We ran r2SCAN on a (10-1)-oriented monoclinic TaNbO4 surface [P21] (remark: may be polar) and found that its γ_surf is 1.45 J/m2.

When orthorhombic Ba2FeRh4B4 [Fmmm] is calculated with r2SCAN, the net spin moment is 0.00 μB/atom.

We ran r2SCAN on Ba2LaTi3H3O6 [P-3m1] and found that its E_f is -2.43 eV atom⁻¹.

When Al5BiP4 [Cm] is calculated with r2SCAN+rVV10, the E_f is -0.54 eV atom⁻¹.

We ran r2SCAN on a (110)-oriented rutile magnesium fluoride surface [P42/mnm] and found that its γ_surf is 0.78 J/m2.

When monoclinic Bi2WO7 [C2] is calculated with r2SCAN+rVV10, the largest atom-resolved magnetic moment is 0.56 μ_B and the magnetization is 0.00 T.

When monoclinic Be7Ni8Cr14Sn2O40 [Pm] is calculated with r2SCAN, the compression modulus is 190 GPa.

We ran r2SCAN on tetragonal Mn4Al3Si5 [P4mm] and found that its E_f is -0.22 eV atom⁻¹.

We ran r2SCAN+rVV10 on trigonal Y2SbS3 [P-3m1] and found that its density is 4.04 g/cm^3, its E_hull (compound itself excluded from the hull) is 109 meV/atom and its energy of cohesion is 5.37 eV atom⁻¹.

When monoclinic tungsten dioxide is calculated with r2SCAN+U, the compression modulus is 238 GPa.

When the (10-10) surface of WC-type MoN [P-6m2] is calculated with r2SCAN, the γ_surf is 1.72 J/m2.

When tetragonal Zn2TeSe [I-42d] is calculated with evGW0 from r2SCAN, the evGW0 direct band gap is 2.71 eV. Experimentally, ZnSe0.5Te0.5 (alloy, F-43m) has a band gap of 2.12 eV.

We ran r2SCAN on a (123)-oriented tetragonal LiCuP2N4 surface [I-4] (remark: may be polar) and found that its γ_surf is 2.05 J/m2.

When cubic Mn3Si (trimanganese silicide) [Pm-3m] (double counting: fixed, kelvin: 600) is calculated with r2SCAN+DMFT at 600 K with a fixed double counting, the magnetic-ion character at the poorer band edge in DMFT, set to 0 if gapless or if a wide band determines the gap is 0.00 %.

When monoclinic Ba2SiTe4 [P21/m] is calculated with HSE06, the calculated minimum direct band gap is 1.91 eV.

When tetragonal Fe4AlGeSi4 [P4/mmm] is calculated with r2SCAN, harmonic, the r2SCAN frequency of the lowest optical mode at Γ (negative values denote imaginary frequencies) is 54 cm-1, the largest vibrational wavenumber at the Brillouin-zone centre (r2SCAN, LO shift omitted) is 502 cm-1, the lowest wavenumber of the cell-doubling phonons calculated with r2SCAN (negative if imaginary) is -71 cm-1, the r2SCAN imaginary soft-mode frequency (most negative value, 0 if none) is -71 cm-1 and the ω_max (r2SCAN) is 502 cm-1.

When CaCrMoO4 [Pmmn] is calculated with r2SCAN+U, the E_f is -2.49 eV atom⁻¹.

When tetragonal Mg7ZnCo8N8 [P-4m2] is calculated with r2SCAN, the E_f is -0.25 eV atom⁻¹.

We ran r2SCAN+rVV10 on trigonal PdIn2SiSe6 [P31] and found that its net spin moment is 0.00 μB/atom.

When orthorhombic MnSi2B12 [Pnma] is calculated with r2SCAN, the calculated minimum direct band gap is 1.78 eV.

We ran r2SCAN+rVV10 on orthorhombic Ca2SnS4 [Pbam] and found that its density is 3.44 g/cm^3, its E_hull (compound itself excluded from the hull) is 17 meV/atom and its energy of cohesion is 4.51 eV atom⁻¹. In experiments on Ca2SnS4 (orthorhombic, Pnma), the density is 2.9256 g/cm³ (calculated from X-ray cell).

We ran r2SCAN on monoclinic Mo3TcC2 [Pc] and found that its calculated E_gap is 0.00 eV.

When tetragonal HfFe4Ge2 [P42/mnm] is calculated with r2SCAN, the E_f is -0.18 eV atom⁻¹.

We ran r2SCAN on CuGa2Si2 [Cmcm] and found that its density is 5.02 g/cm^3, its E_hull (compound itself excluded from the hull) is 47 meV/atom, its energy of cohesion is 3.79 eV atom⁻¹ and its Fermi-level density of states is 0.17 per eV per atom.